Simulation summary

- tetragonal Cr1 Ru1 Ta6(100) slab (I4/mmm), slab thickness = 4.5 Å: vdW-DF-cx DOS within ~0.2 eV of EF 1.388 states/eV per atom
- WReS4 (Cm), sheet, 2 layers: rev-vdW-DF2 DOS within ~0.2 eV of EF 0.473 states/eV per atom
- tetragonal Co1 Ni1 Pt2(100) slab (I4/mmm), slab thickness = 9.4 Å: r2SCAN DOS within ~0.2 eV of EF 0.827 states/eV per atom, spin polarization near EF -56.05 %, maximum local spin moment 2.283 Bohr magnetons
- hexagonal Ir1 Li2 Si3(10-10) slab (P6_3/mmc), slab thickness = 8.6 Å: vdW-DF2 DOS within ~0.2 eV of EF 0.309 states/eV per atom
- monoclinic Mn1 Ni1 S4 (C2/m): r²SCAN+rVV10 DOS within ~0.2 eV of EF 0.259 states/eV per atom, spin polarization near EF -39.23 %, maximum local spin moment 3.001 Bohr magnetons
- tetragonal In5 Sr1 Y4(110) slab (P4/mmm), slab thickness = 5.3 Å: r2SCAN (remark: doubtful) DOS within ~0.2 eV of EF 0.718 states/eV per atom
- Fe3CoNi (P4mm): HISS DOS within ~0.2 eV of EF 0.365 states/eV per atom, spin polarization near EF -47.22 %, maximum local spin moment 3.172 Bohr magnetons
- orthorhombic Bi1 Sc1 Zr2(010) slab (Cmcm), slab thickness = 10.4 Å: r2SCAN DOS within ~0.2 eV of EF 1.152 states/eV per atom
- monoclinic Au9 Sn1 (C2/m): GAM DOS within ~0.2 eV of EF 0.292 states/eV per atom
- orthorhombic Ag3 F2 Se1(010) slab (Immm), slab thickness = 7.7 Å: PBEsol DOS within ~0.2 eV of EF 0.231 states/eV per atom
- hexagonal Ti1 Zn3(0001) slab (P6_3/mmc), slab thickness = 10.7 Å: MS0 DOS within ~0.2 eV of EF 0.764 states/eV per atom
- hexagonal La1 Si3 Ta1(11-20) slab (P6_3/mmc), slab thickness = 12.4 Å: HSEsol+SOC DOS within ~0.2 eV of EF 0.438 states/eV per atom
- CaMg2Cu2, (010) film, about 9 Å thick (on the ordered crystal's own axes), with In for the outermost Mg: r2SCAN (remark: doubtful) DOS within ~0.2 eV of EF 0.668 states/eV per atom
- AgPSe (Pnma), (100) surface, 18.4 Å film: r²SCAN+SOC DOS within ~0.2 eV of EF 0.133 states/eV per atom
- orthorhombic Cl2 O1 Os1 (Immm): LDA DOS within ~0.2 eV of EF 0.221 states/eV per atom, average vF 8.086 10⁵ m/s
- orthorhombic La3 Ni1 Pt3(100) slab (Imm2), slab thickness = 6.0 Å: r2SCAN DOS within ~0.2 eV of EF 0.832 states/eV per atom